Computed values

* Ta2Mo in Cmcm, #63: MACE-MPA-0 (machine-learned potential) (remark: without LO-TO splitting) maximum zone-center phonon frequency (no LO-TO splitting) 201 1/cm
* LaRh2Si2N in I4/mmm, +1.5% biaxial strain in the (100) plane: DFT (PBEsol) (remark: without LO-TO splitting) maximum zone-center phonon frequency (no LO-TO splitting) 918 1/cm
* ScO2 in P-1, #2, under uniaxial strain of +3% in the [001] direction: MACE-MPA-0 (machine-learned potential) (remark: without LO-TO splitting) maximum zone-center phonon frequency (no LO-TO splitting) 1002 1/cm
* BaPtZnIn in R3m, #160, under uniaxial strain of +0.75% in the [0001] direction: DFT (PBEsol) (remark: without LO-TO splitting) maximum zone-center phonon frequency (no LO-TO splitting) 189 1/cm